LDA predicts that Ga2ScN3 (No. 156) has a volume of 12.2 Å³/atom.
GGA-PBEsol predicts that MgZnSi2O6 (No. 146) has a shear modulus (Hill average) of 101.0 GPa, a Young's modulus (Hill average) of 259.2 GPa, an elastic constant C11 of 431.9 GPa, an elastic constant C12 of 152.6 GPa and an elastic constant C13 of 83.31 GPa.